CrAlF6 in No. 123 (parallel spin configuration) was studied in HSE, where its largest atomic spin magnetic moment equals 2.378 Bohr magnetons.

Pb2Cu2Cr2TeS5 in No. 6 was studied in WC, where its largest atomic spin magnetic moment equals 3.168 Bohr magnetons.

Within M05-2X, GdCN2F in No. 63 (in the unit cell of LaCN2F) is found to have a largest atomic spin magnetic moment of 6.995 Bohr magnetons.

FeBi2F8 in No. 12 (+0.5% equibiaxial strain in (001)) was studied in GGA-PBEsol, where its largest atomic spin magnetic moment equals 3.429 Bohr magnetons, its energy relative to the unstrained structure equals 0.236 meV atom⁻¹ and its average in-plane stress (tensile positive) equals 0.500 GPa.